DFT results

HSE06 hybrid DFT gives a cadmium atom occupying a tin lattice site (CdSn) in rutile SnO2 (charge +1, spin 3/2, about C1 symmetry, nucleus: Sn with 6 O at 2.01 to 2.11 Å, 2.11 Å from the atom with the most spin, mean of 2 alike) (remark: the isotropic part lacks core polarization) an isotropic ¹¹⁹Sn hyperfine coupling a of 85.6 MHz and an axial ¹¹⁹Sn hyperfine coupling b (A∥ = a + 2b) of 1.70 MHz.